With DFT-r2SCAN, we obtain for Nb2Ta2SrO6 in P4/mmm a bulk modulus of 218 GPa. Calculations on InTaOs2 in Fm-3m with DFT-r2SCAN yield a theoretical band gap of 0.00 eV. With DFT-HSE06, we obtain for YbCaH4 in P2_1/m a theoretical least direct gap of 2.04 eV. Calculations on CdFe6Ge6 in P6/mmm with DFT-r2SCAN yield a net magnetic moment of 0.00 μB/atom.